At the r2SCAN+rVV10 level, a shorted metal-ferroelectric-metal structure of Pca2_1 Hf$_{0.5}$Zr$_{0.5}$O$_{2}$(001) with N-terminated TiN(111) as top and bottom electrodes (8 cation planes thick, ordered alloy, rock-salt TiN strained to fit the film, abrupt single-domain model, polarization counted from cubic fluorite, with 1/2 O added and 1/2 H added for each outermost cation at its top interface, polarized toward the top interface, at the interface that the polarization points toward) (remark: not checked against measurements; an electrode reconstructed) shows an interfacial H–N contact density (H in the film, N in the electrode) of 3.8 per nm², a smallest interatomic separation between film-side H and electrode-side N of 1.02 Å, a mean contact distance between the film's hydrogen and the electrode's nitrogen atoms of 1.03 Å, an interfacial O–Ti contact density (O in the film, Ti in the electrode) of 6.3 per nm², a smallest interatomic separation between film-side O and electrode-side Ti of 1.82 Å and a mean contact distance between the film's oxygen and the electrode's titanium atoms of 1.97 Å.